Computed values

amorphous phase of In-Ga-Zn-O with 1:2:1 cation stoichiometry, In atom (neighbours O at 2.13, 2.15, 2.16, 2.19, 2.20 and 2.26 Å; nearest metal Zn at 2.90 Å; 5.13 Å from the defect) at an O vacancy holding one H (charge 0; as H on metal; the missing O was bonded to 1 In and 2 Ga; nearest metals In at 1.5 Å, Ga at 1.8 Å, Zn at 2.3 Å, Ga at 2.8 Å and Zn at 3.7 Å); HSE06 on r2SCAN geometries (remark: a learned potential made the glass; this form is never the stable one in HSE06); net s spin on the atom (in its PAW sphere) 0.001 electrons; net p spin on the atom (in its PAW sphere) 0.001 electrons; net d spin on the atom (in its PAW sphere) 0.001 electrons